Simulation summary

perovskite SrZrO$_3$ with 1 Zn and 2 Ta both substituting for Zr per 8 formula units, lowest-energy arrangement found, stress-free, space group P-1, pseudocubic axes with a ≤ b ≤ c, single domain at 0 K, clamped strain by LDA (remark: not checked against measurements) -> ε$_r$ along b between E = −1 and +1 MV/cm 38.9, induced polarisation along the b axis at 1 MV/cm 3.36 μC/cm2, stored energy density at 1 MV/cm along the b axis 1.66 J/cm³
perovskite BaZrO3 with 1 Sc for Zr and 1 Nb for Zr in 8 formula units, lowest arrangement found, stress-free, space group C2/m, pseudocubic axes a ≤ b ≤ c, single domain at 0 K and fixed strain by LDA (remark: not checked against measurements) -> relative permittivity ε$_r$ in the c direction from the D–E chord between ±1 MV/cm 58.2, induced polarisation along the c axis at 1 MV/cm 5.07 μC/cm2, W$_{st}$ (1 MV/cm, E ∥ c) 2.52 J/cm³